Computed values

Formula; Space group; Functional; Reflectance (450 nm) [%]; Reflectance (550 nm) [%]; Reflectance (633 nm) [%]; Reflectance (650 nm) [%]
Cu2PdSi; I-4m2; DFT-r2SCAN; 46; 51; 55; 57
RuZn15; P-6m2; DFT-r2SCAN; 68; 64; 57; 56
Y2ZnIn3; Pmm2; DFT-r2SCAN; 54; 56; 53; 53
La2Ag3Au4; Fmmm; DFT-r2SCAN; 46; 53; 58; 59
Mg3RhZn; Pmmn; DFT-r2SCAN; 55; 69; 65; 63
Na4HgTl3; P-4m2; DFT-r2SCAN; 61; 71; 72; 71
RhIr7; Fm-3m; DFT-r2SCAN; 76; 74; 75; 75
CaLaMg2In2; P-3m1; DFT-r2SCAN; 50; 55; 49; 49
Ba2Pd6BAs; R-3m; DFT-r2SCAN; 41; 48; 51; 50
Y2PdZn3Al4; P-4m2; DFT-r2SCAN; 53; 53; 53; 53
Y4GeTe3; I4/mmm; r2SCAN+rVV10; 31; 30; 30; 30
CuZnGa4; I4/mcm; DFT-r2SCAN; 82; 79; 80; 79
Sc2Ga9Al; P4/mmm; DFT-r2SCAN; 77; 79; 78; 79
TbMgSn; I4/mmm; DFT-r2SCAN; 43; 45; 45; 44
ZrTiIn2; P4/mmm; DFT-r2SCAN; 46; 46; 48; 48
ZnInGa6; P4/mmm; DFT-r2SCAN; 93; 93; 93; 93